{"formula": "Hg(SH)Cl", "sg": "P6₃mc", "xc": "HSE06", "calculated band gap [eV]": 2.21}
{"formula": "Eu2Ti2O7", "sg": "Fd-3m", "xc": "r2SCAN", "shear modulus [GPa]": 103, "Young's modulus [GPa]": 261}